DFT results

Within r2SCAN+rVV10, the (001) surface of Ni2PtF8 (C2/m) (8.3 Å film) (remark: not the ground state) is found to have a magnetic moment of 0.36 μB per atom. A Mn-on-Ni substitution in NiAgCu2Al6 (#156) (1 out of 4) was studied in HSE, where its substitution energy equals 2.33 eV. Within r²SCAN, BaSrBi2NiTe2O12 (#146) is found to have a formation energy of -1.75 eV per atom. Within r2SCAN+rVV10, an Al-on-Bi substitution in α-bismuth selenide (1 out of 14) is found to have a theoretical widest gap near the Fermi level of 0.900 eV and a theoretical gap between filled and empty levels of 0.900 eV. Measurements on undoped Bi2Se3 (rhombohedral, R-3m) find a band gap of 0.3 eV (single crystal). Within optB88-vdW, Rb2InGaAs2O (#8) (remark: doubtful) is found to have a hole mass (harmonic mean over directions) of 0.384 m_e. Sc4Al2As5Se (#1) was studied in MACE-MPA-0 (machine-learned potential), where its volume equals 20.2 Å³ per atom. A neutral Ca vacancy in SrCaIr2Si2 (P4mm) (24-atom cell, from the pure elements) was studied in r²SCAN, where its formation energy equals 2.24 eV. Within vdW-DF3-opt2, the Y2Cu2O5(100) surface (#12) (slab thickness = 11.5 Å) (remark: doubtful: it includes the strain energy of another functional's geometry) is found to have a surface energy of 0.86 J/m². Within GGA-PBEsol, a Sb-on-Te substitution (site 1 of 2) in Cd2Zn2SeTe3 (#5) (1 out of 12) is found to have a substitution energy of 1.58 eV. The (11-20) surface of Na3SmBr6 (R-3) (3.7 Å film) was studied in PBEsol+SOC, where its electron affinity equals 5.94 eV. Within DFT-LDA, a neutral vacant Se site (5-fold site) in Ca6ZrSe8 (#225) (30-atom supercell) is found to have a largest spin moment on one atom of 0.000 μB. Within v2-sregTM, Pt3Cu4 (#146) is found to have a density of states within about 0.4 eV of the Fermi level of 0.665 states/eV per atom.